With DD-PBE0+SOC, we obtain for BaPbS2 (Pm) a calculated band gap Eg of 1.50 eV.